First-principles data

Within r2SCAN meta-GGA, CeCdV2O8 (I-4m2) is found to have a density of 4.95 g/cm³, an energy above competing phases of -12 meV/atom and a cohesive energy of 5.76 eV/atom.

Within r2SCAN+D3, LaSb3F12 (Cm, No. 8) is found to have a density of 4.89 g/cm³.